DFT results

MoCuAl (I4mm, tetragonal)
functional: LDA
mean atomic volume: 13.4 Å3/atom